Simulation summary

r2SCAN+rVV10 predicts that polar orthorhombic (Pca21) HfO2 with Si on 6.25% of the cation sites ((111) film at 0% biaxial strain, one quasi-random Hf30Si2O64 cell, uniform polarization reversal through the tetragonal structure) (remark: this method missed its lab check; the tetragonal structure is distorted; real films switch at far lower fields) has an E$_{c}$ (intrinsic, max. path slope, forward) of 10.6 MV/cm and an intrinsic E$_{c}$ from the steepest slope of the path (backward) of 8.2 MV/cm.
PBEsol predicts that the noncentrosymmetric orthorhombic Pca2₁ polymorph of HfO$_{2}$ ((111) film at -2% in-plane biaxial strain, single-domain switching via the tetragonal structure) (remark: the same calculation in r2SCAN+rVV10 missed its lab check; real films switch at far lower fields) has an E$_{c}$ (intrinsic, max. path slope, forward) of 14.6 MV/cm and an intrinsic E$_{c}$ from the steepest slope of the path (backward) of 14.5 MV/cm.
r2SCAN+rVV10 gives wurtzite AlN with Lu on 8.33% of the cation sites (stress-free, one quasi-random Al44Lu4N48 cell, uniform polarization reversal through the layered hexagonal structure) (remark: this method missed its lab check; real films switch at far lower fields) an E$_{c}$ (intrinsic, max. path slope, forward) of 27.8 MV/cm and an intrinsic E$_{c}$ from the steepest slope of the path (backward) of 27.8 MV/cm.
PBEsol predicts that cation–anion codoped Pca2₁ ZrO$_{2}$ (Gd on 6.25% of cation sites, F on 3.12% of anion sites) (unstressed, a single quasi-random Zr$_{30}$Gd$_{2}$O$_{62}$F$_{2}$ supercell, uniform P reversal in which polar and spacer layers trade places) (remark: the same calculation in r2SCAN+rVV10 missed its lab check; real films switch at far lower fields) has an E$_{c}$ (intrinsic, max. path slope, forward) of 8.9 MV/cm and an intrinsic E$_{c}$ from the steepest slope of the path (backward) of 5.2 MV/cm.
r2SCAN+rVV10 gives polar orthorhombic (Pca21) HfO2 with Sc on 6.25% of the cation sites and compensating vacancies on 1.56% of the O sites (stress-free, one quasi-random Hf30Sc2O63 cell, uniform polarization reversal with oxygen crossing the cation planes, through Pbcm) (remark: this method missed its lab check; real films switch at far lower fields) an E$_{c}$ (intrinsic, max. path slope, forward) of 18.4 MV/cm and an intrinsic E$_{c}$ from the steepest slope of the path (backward) of 18.1 MV/cm.
LDA predicts that wurtzite ZnO alloyed with Be at 25% of the cation sites (σ = 0, Zn$_{36}$Be$_{12}$O$_{48}$ SQS (one configuration), homogeneous P reversal, wurtzite → h-BN-like → inverted wurtzite) (remark: the same calculation in r2SCAN+rVV10 missed its lab check; real films switch at far lower fields) has an E$_{c}$ (intrinsic, max. path slope, forward) of 27.1 MV/cm and an intrinsic E$_{c}$ from the steepest slope of the path (backward) of 27.0 MV/cm.
r2SCAN predicts that Cd-doped polar orthorhombic Hf$_{0.5}$Zr$_{0.5}$O$_{2}$ (Pca2₁) with Cd on 3.12% of cation sites and charge-compensating vacancies on 1.56% of O sites (σ = 0, Zr$_{16}$Hf$_{15}$CdO$_{63}$ SQS (one configuration), homogeneous P reversal through P4_2/nmc) (remark: the same calculation in r2SCAN+rVV10 missed its lab check; real films switch at far lower fields) has an E$_{c}$ (intrinsic, max. path slope, forward) of 11.2 MV/cm and an intrinsic E$_{c}$ from the steepest slope of the path (backward) of 9.8 MV/cm.
LDA gives wurtzite Al0.75Sc0.25N with Mg on 4.17% of the cation sites and O on 4.17% of the anion sites (stress-free, one quasi-random Al34Sc12Mg2N46O2 cell, uniform polarization reversal through the layered hexagonal structure) (remark: the same calculation in r2SCAN+rVV10 missed its lab check; real films switch at far lower fields) an E$_{c}$ (intrinsic, max. path slope, forward) of 12.1 MV/cm and an intrinsic E$_{c}$ from the steepest slope of the path (backward) of 11.7 MV/cm.
LDA predicts that wurtzite Al$_{0.75}$Sc$_{0.25}$N alloyed with Ga at 8.33% of the cation sites (σ = 0, Al$_{32}$Sc$_{12}$Ga$_{4}$N$_{48}$ SQS (one configuration), homogeneous P reversal, wurtzite → h-BN-like → inverted wurtzite) (remark: the same calculation in r2SCAN+rVV10 missed its lab check; real films switch at far lower fields) has an E$_{c}$ (intrinsic, max. path slope, forward) of 15.1 MV/cm and an intrinsic E$_{c}$ from the steepest slope of the path (backward) of 14.4 MV/cm.
r2SCAN predicts that Ni-doped polar orthorhombic Hf$_{0.5}$Zr$_{0.5}$O$_{2}$ (Pca2₁) with Ni on 6.25% of cation sites and charge-compensating vacancies on 3.12% of O sites (zero external stress, single Hf$_{15}$Zr$_{15}$Ni$_{2}$O$_{62}$ SQS cell, concerted ferroelectric switching by O migration across the cation layers via Pbcm) (remark: the same calculation in r2SCAN+rVV10 missed its lab check; real films switch at far lower fields) has an E$_{c}$ (intrinsic, max. path slope, forward) of 26.1 MV/cm and an intrinsic E$_{c}$ from the steepest slope of the path (backward) of 16.2 MV/cm.
r2SCAN+rVV10 predicts that HfO$_{2}$ (Pca2₁) doped with Ce at 6.25% of the cation sublattice ((111) film, +3% biaxial strain, Hf$_{30}$Ce$_{2}$O$_{64}$ SQS cell, homogeneous polarization switching via Pbcm with O crossing the cation planes) (remark: this method missed its lab check; real films switch at far lower fields) has an E$_{c}$ (intrinsic, max. path slope, forward) of 17.5 MV/cm and an intrinsic E$_{c}$ from the steepest slope of the path (backward) of 17.8 MV/cm.
PBEsol gives polar orthorhombic (Pca21) HfO2 with Mg on 3.12% of the cation sites and compensating vacancies on 1.56% of the O sites ((111) film at +1% biaxial strain, one quasi-random Hf31MgO63 cell, uniform polarization reversal through the tetragonal structure) (remark: the same calculation in r2SCAN+rVV10 missed its lab check; the tetragonal structure is distorted; real films switch at far lower fields) an E$_{c}$ (intrinsic, max. path slope, forward) of 16.1 MV/cm and an intrinsic E$_{c}$ from the steepest slope of the path (backward) of 13.5 MV/cm.
r2SCAN+rVV10 predicts that polar orthorhombic (Pca21) Hf0.5Zr0.5O2 with Yb on 6.25% of the cation sites and compensating vacancies on 1.56% of the O sites (stress-free, one quasi-random Hf15Zr15Yb2O63 cell, uniform polarization reversal through the tetragonal structure) (remark: this method missed its lab check; real films switch at far lower fields) has an E$_{c}$ (intrinsic, max. path slope, forward) of 10.6 MV/cm and an intrinsic E$_{c}$ from the steepest slope of the path (backward) of 9.3 MV/cm.
LDA predicts that Er-doped polar orthorhombic ZrO$_{2}$ (Pca2₁) with Er on 6.25% of cation sites and charge-compensating vacancies on 1.56% of O sites (zero external stress, single Zr$_{30}$Er$_{2}$O$_{63}$ SQS cell, concerted ferroelectric switching by O migration across the cation layers via Pbcm) (remark: the same calculation in r2SCAN+rVV10 missed its lab check; real films switch at far lower fields) has an E$_{c}$ (intrinsic, max. path slope, forward) of 16.2 MV/cm and an intrinsic E$_{c}$ from the steepest slope of the path (backward) of 14.7 MV/cm.
PBEsol predicts that polar orthorhombic (Pca21) ZrO2 with Ce on 12.5% of the cation sites, with the dopants filling adjacent cation planes in turn, normal to the polar phase's b axis (stress-free, Zr28Ce4O64 cell, uniform polarization reversal with the polar and spacer layers swapping roles) (remark: the same calculation in r2SCAN+rVV10 missed its lab check; real films switch at far lower fields) has an E$_{c}$ (intrinsic, max. path slope, forward) of 5.8 MV/cm and an intrinsic E$_{c}$ from the steepest slope of the path (backward) of 5.8 MV/cm.
r2SCAN+rVV10 gives Ca-doped polar orthorhombic ZrO$_{2}$ (Pca2₁) with Ca on 6.25% of cation sites and charge-compensating vacancies on 3.12% of O sites (unstressed, a single quasi-random Zr$_{30}$Ca$_{2}$O$_{62}$ supercell, uniform P reversal in which polar and spacer layers trade places) (remark: this method missed its lab check; the polar phase is strongly distorted; includes an atom's hop to another site; real films switch at far lower fields) an E$_{c}$ (intrinsic, max. path slope, forward) of 9.9 MV/cm and an intrinsic E$_{c}$ from the steepest slope of the path (backward) of 5.5 MV/cm.